Simulation summary

With r2SCAN+rVV10, we obtain for RbInS2 [C2/c] a 4p-projected electron count per Rb site in the occupied bands of 6.0, a Rb 4p-band center vs. VBM (occupied states) of -9.81 eV, a 5s-projected electron count per In site in the occupied bands of 0.9, an In 5s-band center vs. VBM (occupied states) of -5.68 eV, a 5p-projected electron count per In site in the occupied bands of 1.6 and a 3p-projected electron count per S site in the occupied bands of 4.9.
Calculations on Br1 Cl5 Ir1 Rb2 [I4mm] with r2SCAN+rVV10 yield a 3p-projected electron count per Cl site in the occupied bands of 5.4 and an occupied Cl 3p band center relative to the Fermi level of -2.57 eV.